Computed values

Task: estimate the PBEsol result for RuPt3 in I4/mmm (on the lattice of RuIr3).
Answer: phonon-limited in-plane resistivity ρab at 300 K 6.289 micro-ohm cm, ρph(300 K) along c 12.07 micro-ohm cm, electron-phonon interaction constant lambda 0.288 and electronic MFP λe (T = 300 K) 8.214 nm

Q: What does r²SCAN give for Y3LiCu2 in P4/mmm?
A: The phonon-limited in-plane resistivity ρab at 300 K is 28.96 micro-ohm cm, the ρph(300 K) along c is 44.17 micro-ohm cm, the electron-phonon interaction constant lambda is 0.440 and the electronic MFP λe (T = 300 K) is 4.667 nm.

Q: What does r²SCAN give for Al₃C in R3̄m?
A: The phonon-limited in-plane resistivity ρab at 300 K is 8.007 micro-ohm cm, the ρph(300 K) along c is 16.86 micro-ohm cm, the electron-phonon interaction constant lambda is 0.478 and the electronic MFP λe (T = 300 K) is 12.57 nm.

Q: What does PBEsol give for Au₃Ag₃Sn₂ in P6̄m2 (fixed Ni₃Ag₃Sn₂ cell)?
A: The phonon-limited in-plane resistivity ρab at 300 K is 7.276 micro-ohm cm, the ρph(300 K) along c is 5.187 micro-ohm cm, the electron-phonon interaction constant lambda is 0.221 and the electronic MFP λe (T = 300 K) is 19.56 nm.

Task: estimate the r²SCAN result for YNiGa₂ in R3̄m.
Answer: phonon-limited in-plane resistivity ρab at 300 K 19.07 micro-ohm cm, ρph(300 K) along c 60.82 micro-ohm cm, electron-phonon interaction constant lambda 0.449 and electronic MFP λe (T = 300 K) 6.415 nm

Q: What does r²SCAN give for YScCd in I4mm (remark: doubtful)?
A: The phonon-limited in-plane resistivity ρab at 300 K is 120.3 micro-ohm cm, the ρph(300 K) along c is 163.7 micro-ohm cm, the electron-phonon interaction constant lambda is 1.270 and the electronic MFP λe (T = 300 K) is 1.488 nm.

Q: What does r²SCAN give for Ta2PtAl3 in R-3m?
A: The phonon-limited in-plane resistivity ρab at 300 K is 20.33 micro-ohm cm, the ρph(300 K) along c is 15.70 micro-ohm cm, the electron-phonon interaction constant lambda is 0.249 and the electronic MFP λe (T = 300 K) is 9.135 nm.

Q: What does PBEsol give for ScSe in P6̄m2?
A: The phonon-limited in-plane resistivity ρab at 300 K is 45.85 micro-ohm cm, the ρph(300 K) along c is 64.35 micro-ohm cm, the electron-phonon interaction constant lambda is 0.556 and the electronic MFP λe (T = 300 K) is 2.343 nm.

Q: What does r²SCAN give for CaZnAl in P6̄2m?
A: The phonon-limited in-plane resistivity ρab at 300 K is 24.06 micro-ohm cm, the ρph(300 K) along c is 16.48 micro-ohm cm, the electron-phonon interaction constant lambda is 0.330 and the electronic MFP λe (T = 300 K) is 8.422 nm.

Task: estimate the PBEsol result for Pd₃Zn in P6̄m2 (fixed Cu₃Zn cell).
Answer: phonon-limited in-plane resistivity ρab at 300 K 2.982 micro-ohm cm, ρph(300 K) along c 4.237 micro-ohm cm, electron-phonon interaction constant lambda 0.153 and electronic MFP λe (T = 300 K) 24.50 nm

Q: What does r²SCAN give for Nb4VCN4 in P-6m2?
A: The phonon-limited in-plane resistivity ρab at 300 K is 17.18 micro-ohm cm, the ρph(300 K) along c is 90.03 micro-ohm cm, the electron-phonon interaction constant lambda is 0.217 and the electronic MFP λe (T = 300 K) is 9.472 nm.

Task: estimate the PBEsol result for Zn₃GaO₄ in I4̄2m.
Answer: phonon-limited in-plane resistivity ρab at 300 K 17.36 micro-ohm cm, ρph(300 K) along c 18.25 micro-ohm cm, electron-phonon interaction constant lambda 0.272 and electronic MFP λe (T = 300 K) 15.65 nm